clean GaP(110) surface, neutral Cd atom on Ga's site, cell cross-section 1.25 nm² parallel to the surface by r²SCAN+rVV10 → average Cd–host bond length in the topmost atomic layer 2.49 angstrom, mean Cd–host bond distance with Cd in the 2nd atomic layer 2.55 angstrom, mean Cd–host bond distance with Cd in the 3rd atomic layer 2.50 angstrom, average Cd–host bond length in the fourth layer 2.49 angstrom, average Cd–host bond length for Cd in the sixth atomic layer 2.49 angstrom